Ca2PbI6 [P-31m], neutral vacant calcium site (Va_{Ca}), 27 atoms per supercell | HSE06+SOC (remark: doubtful) | total magnetization of the cell: 0.000 μ_B
Zn3AsPO8 [P1] | r2SCAN | threshold energy for strong absorption (10 per micrometer): 4.934 eV | reflectivity R(λ = 589 nm): 8.581 % | index of refraction at 589 nm: 1.829 | extinction coefficient κ (λ = 589 nm): 0.000 | index of refraction at 193 nm: 1.994 | extinction coefficient κ (λ = 193 nm): 0.332
Au5Cu4 [I4/mmm], (0 0 1) surface, 7.3 Å thick | HSE06 (remark: doubtful) | density of states within about 0.2 eV of the Fermi energy: 0.202 states/eV per atom
Sc2CuSi3 [Fmmm] | r2SCAN | a: 7.463 Å | lattice parameter b: 7.808 Å | unit-cell parameter c: 13.53 Å
Zr3Pd4Sb4 [P1], neutral vacant zirconium site (Va_{Zr}) (8-fold site), 33 atoms per supercell | PBEsol | density of states within about 0.4 eV of the Fermi energy: 0.477 states/eV per atom
PtAg [Pmmn], lead on the silver site (Pb_{Ag}), 1 of 16 replaced | MACE-MPA-0 (machine-learned potential) | substitutional energy: 0.2 eV
PtCu2Al [C2/m] | TASK | density of states within about 0.4 eV of the Fermi energy: 0.275 states/eV per atom
TiFe4Zn [F-43m], neutral iron-on-zinc antisite defect (Fe_{Zn}), 24 atoms per supercell | r2SCAN (remark: doubtful) | density of states within about 0.4 eV of the Fermi energy: 0.652 states/eV per atom | DOS spin polarization near EF: -39.08 % | total magnetization of the cell: 34.16 μ_B | max. atomic spin moment ms: 3.076 μ_B
enargite-type copper selenophosphate, titanium on the phosphorus site (Ti_{P}), 1 of 4 replaced | r2SCAN | a: 7.687 Å | lattice parameter b: 6.683 Å | unit-cell parameter c: 6.431 Å | avg. dopant–NN distance (4 neighbors): 2.405 Å | volume change per atom: 1.220 %
Rh3Se8 [R-3] | PBEsol | density of states within about 0.4 eV of the Fermi energy: 0.335 states/eV per atom
β-gallium(III) oxide, nickel on the gallium site (Ni_{Ga}) (6-fold site), 12.5% Ni-doped | r2SCAN | a: 12.11 Å | lattice parameter b: 3.045 Å | unit-cell parameter c: 5.821 Å | avg. dopant–NN distance (6 neighbors): 1.975 Å | volume change per atom: -0.922 %
CdGa4Bi4S [R3m], (010) surface, 8.9 Å film | BEEF-vdW (remark: doubtful: it includes the strain energy of another functional's geometry) | surface energy σ: 0.3 J/m2
Mg2Pt9Ag [P4/mmm], Cu substituting for Mg, 1 in 4 | r2SCAN+SOC | density of states within about 0.4 eV of the Fermi energy: 0.778 states/eV per atom
YPdZn [P-62m] | r2SCAN | a: 7.241 Å | unit-cell parameter c: 3.873 Å | volumetric mass density: 7.385 g/cm^3 | average nearest-neighbor distance ⟨dNN⟩: 2.769 Å | average nearest-neighbor distance around Zn (CN = 4): 2.708 Å
CrPd14Te [P4/mmm], neutral Te-on-Pd antisite (site 3 of 5), 32-atom cell, from the pure elements | SevenNet-0 (machine-learned potential) | E_form: -0.9 eV
CoRhF6 [R-3], (11-20) surface, 5.0 Å thick | PBEsol+SOC | density of states within about 0.2 eV of the Fermi energy: 0.685 states/eV per atom | max. atomic spin moment ms: 2.857 μ_B | maximum absolute local orbital moment: 0.135 μ_B